Simulation summary

| Formula | Symmetry | Theory | Result |
|---|---|---|---|
| Ca3Ag2Ge4 | C2/m, no. 12 | r2SCAN | average atomic basin volume of calcium from Bader analysis 14.5 Å^3; average atomic basin volume of silver from Bader analysis 23.3 Å^3; average atomic basin volume of germanium from Bader analysis 27.3 Å^3 |
| BaPdScSe3 | Pnma | r²SCAN+rVV10 | average atomic basin volume of barium from Bader analysis 26.2 Å^3; average atomic basin volume of palladium from Bader analysis 18.7 Å^3; average atomic basin volume of scandium from Bader analysis 10.9 Å^3; average atomic basin volume of selenium from Bader analysis 31.0 Å^3 |
| TiCoNi | P-3m1, no. 164 | r2SCAN | average atomic basin volume of titanium from Bader analysis 9.2 Å^3; average atomic basin volume of cobalt from Bader analysis 14.0 Å^3; average atomic basin volume of nickel from Bader analysis 13.4 Å^3 |
| PbGa2Cl6 | C2/c, no. 15 | r²SCAN+rVV10 | average atomic basin volume of lead from Bader analysis 25.7 Å^3; average atomic basin volume of gallium from Bader analysis 15.4 Å^3; average atomic basin volume of chlorine from Bader analysis 32.8 Å^3 |
| Ag3CoF6 | Immm, no. 71 | r²SCAN+U | average atomic basin volume of silver from Bader analysis 19.6 Å^3; average atomic basin volume of cobalt from Bader analysis 6.8 Å^3; average atomic basin volume of fluorine from Bader analysis 12.4 Å^3 |
| Ba6Rh2Se | Pnnm | r2SCAN | average atomic basin volume of barium from Bader analysis 42.8 Å^3; average atomic basin volume of rhodium from Bader analysis 47.1 Å^3; average atomic basin volume of selenium from Bader analysis 43.9 Å^3 |
| NbGe | P212121, no. 19 | r2SCAN | average atomic basin volume of niobium from Bader analysis 15.6 Å^3; average atomic basin volume of germanium from Bader analysis 18.2 Å^3 |
| SnTa3S6 | P63/mcm, no. 193 | r2SCAN | average atomic basin volume of tin from Bader analysis 24.8 Å^3; average atomic basin volume of tantalum from Bader analysis 13.1 Å^3; average atomic basin volume of sulfur from Bader analysis 24.3 Å^3 |
| NbFeB4 | Pbam, no. 55 | r2SCAN | average atomic basin volume of niobium from Bader analysis 11.4 Å^3; average atomic basin volume of iron from Bader analysis 8.6 Å^3; average atomic basin volume of boron from Bader analysis 7.5 Å^3 |
| AlSbO4 | I41md, no. 109 | r2SCAN | average atomic basin volume of aluminum from Bader analysis 3.3 Å^3; average atomic basin volume of antimony from Bader analysis 8.7 Å^3; average atomic basin volume of oxygen from Bader analysis 12.3 Å^3 |
| KAc2US6 | R3, no. 146 | r²SCAN+rVV10 | average atomic basin volume of potassium from Bader analysis 20.2 Å^3; average atomic basin volume of actinium from Bader analysis 26.6 Å^3; average atomic basin volume of uranium from Bader analysis 18.6 Å^3; average atomic basin volume of sulfur from Bader analysis 34.7 Å^3 |
| V2WOs | Fm-3m, no. 225 | r2SCAN | average atomic basin volume of vanadium from Bader analysis 9.2 Å^3; average atomic basin volume of tungsten from Bader analysis 17.0 Å^3; average atomic basin volume of osmium from Bader analysis 20.3 Å^3 |
| NbON | Fdd2 | r2SCAN | average atomic basin volume of niobium from Bader analysis 9.2 Å^3; average atomic basin volume of oxygen from Bader analysis 11.9 Å^3; average atomic basin volume of nitrogen from Bader analysis 11.3 Å^3 |
| ordered Rb0.25Li0.75ZnF3 | Im-3, no. 204 | r2SCAN | average atomic basin volume of rubidium from Bader analysis 18.6 Å^3; average atomic basin volume of lithium from Bader analysis 3.4 Å^3; average atomic basin volume of zinc from Bader analysis 8.5 Å^3; average atomic basin volume of fluorine from Bader analysis 13.3 Å^3 |
| MgMnCu4In2 | P4/mmm | r2SCAN | average atomic basin volume of magnesium from Bader analysis 5.7 Å^3; average atomic basin volume of manganese from Bader analysis 12.7 Å^3; average atomic basin volume of copper from Bader analysis 16.1 Å^3; average atomic basin volume of indium from Bader analysis 19.3 Å^3 |
| Hf2Au6Ga | C2/m, no. 12 | r2SCAN | average atomic basin volume of hafnium from Bader analysis 12.9 Å^3; average atomic basin volume of gold from Bader analysis 20.5 Å^3; average atomic basin volume of gallium from Bader analysis 13.6 Å^3 |
| KInGe2Cl8 | P-1, no. 2 | r²SCAN+rVV10 | average atomic basin volume of potassium from Bader analysis 21.3 Å^3; average atomic basin volume of indium from Bader analysis 13.8 Å^3; average atomic basin volume of germanium from Bader analysis 21.0 Å^3; average atomic basin volume of chlorine from Bader analysis 30.8 Å^3 |
| Rb2Ce2ZrSe6 | C2/m | r²SCAN+rVV10 | average atomic basin volume of rubidium from Bader analysis 29.5 Å^3; average atomic basin volume of cerium from Bader analysis 21.3 Å^3; average atomic basin volume of zirconium from Bader analysis 13.8 Å^3; average atomic basin volume of selenium from Bader analysis 39.2 Å^3 |
| C11H13N3O9Zn | P-1, no. 2 | r²SCAN+rVV10 | average atomic basin volume of nitrogen from Bader analysis 13.9 Å^3; average atomic basin volume of hydrogen from Bader analysis 3.3 Å^3; average atomic basin volume of zinc from Bader analysis 10.5 Å^3; average atomic basin volume of carbon from Bader analysis 8.4 Å^3; average atomic basin volume of oxygen from Bader analysis 17.1 Å^3 |
| La3(BO3)S3 | P-1 | r2SCAN | average atomic basin volume of lanthanum from Bader analysis 19.9 Å^3; average atomic basin volume of boron from Bader analysis 1.6 Å^3; average atomic basin volume of oxygen from Bader analysis 14.7 Å^3; average atomic basin volume of sulfur from Bader analysis 28.9 Å^3 |
| Cr3NiRh6 | P21/m | r2SCAN | average atomic basin volume of chromium from Bader analysis 9.9 Å^3; average atomic basin volume of nickel from Bader analysis 10.8 Å^3; average atomic basin volume of rhodium from Bader analysis 15.3 Å^3 |
| UZrRh6 | P4/mmm | r2SCAN | average atomic basin volume of uranium from Bader analysis 16.1 Å^3; average atomic basin volume of zirconium from Bader analysis 12.1 Å^3; average atomic basin volume of rhodium from Bader analysis 16.0 Å^3 |
| PtAl3 | Cmcm, no. 63 | r2SCAN | average atomic basin volume of platinum from Bader analysis 36.5 Å^3; average atomic basin volume of aluminum from Bader analysis 9.6 Å^3 |
| Mo2Mn21C6 | Fm-3m, no. 225 | r2SCAN | average atomic basin volume of molybdenum from Bader analysis 15.3 Å^3; average atomic basin volume of manganese from Bader analysis 10.4 Å^3; average atomic basin volume of carbon from Bader analysis 9.6 Å^3 |
| KAc2CuO5 | P4/mbm, no. 127 | r2SCAN | average atomic basin volume of potassium from Bader analysis 19.2 Å^3; average atomic basin volume of copper from Bader analysis 12.1 Å^3; average atomic basin volume of actinium from Bader analysis 20.7 Å^3; average atomic basin volume of oxygen from Bader analysis 14.6 Å^3 |
| Rb2Pb2O3 | I213, no. 199 | r2SCAN | average atomic basin volume of rubidium from Bader analysis 26.6 Å^3; average atomic basin volume of lead from Bader analysis 31.8 Å^3; average atomic basin volume of oxygen from Bader analysis 17.2 Å^3 |
| K8AuI4Br3 | R-3m, no. 166 | r²SCAN+rVV10 | average atomic basin volume of potassium from Bader analysis 22.4 Å^3; average atomic basin volume of gold from Bader analysis 53.0 Å^3; average atomic basin volume of iodine from Bader analysis 60.4 Å^3; average atomic basin volume of bromine from Bader analysis 49.6 Å^3 |
| SrPt4B4 | I4/m | r2SCAN | average atomic basin volume of strontium from Bader analysis 17.4 Å^3; average atomic basin volume of platinum from Bader analysis 19.4 Å^3; average atomic basin volume of boron from Bader analysis 7.3 Å^3 |
| C6H18Cl2N18NiO4 | P3, no. 143 | r²SCAN+rVV10 | average atomic basin volume of nickel from Bader analysis 9.1 Å^3; average atomic basin volume of carbon from Bader analysis 6.5 Å^3; average atomic basin volume of oxygen from Bader analysis 15.8 Å^3; average atomic basin volume of nitrogen from Bader analysis 12.6 Å^3; average atomic basin volume of hydrogen from Bader analysis 3.6 Å^3; average atomic basin volume of chlorine from Bader analysis 19.1 Å^3 |
| Ti5Ga2Al | I4/mmm, no. 139 | r2SCAN | average atomic basin volume of titanium from Bader analysis 13.6 Å^3; average atomic basin volume of gallium from Bader analysis 19.5 Å^3; average atomic basin volume of aluminum from Bader analysis 21.4 Å^3 |
| RhPdZnGa | F-43m | r2SCAN | average atomic basin volume of rhodium from Bader analysis 16.7 Å^3; average atomic basin volume of palladium from Bader analysis 16.1 Å^3; average atomic basin volume of zinc from Bader analysis 10.6 Å^3; average atomic basin volume of gallium from Bader analysis 11.4 Å^3 |
| BaYAgTe3 | C2/m, no. 12 | r²SCAN+rVV10 | average atomic basin volume of silver from Bader analysis 24.6 Å^3; average atomic basin volume of barium from Bader analysis 28.0 Å^3; average atomic basin volume of yttrium from Bader analysis 16.6 Å^3; average atomic basin volume of tellurium from Bader analysis 43.1 Å^3 |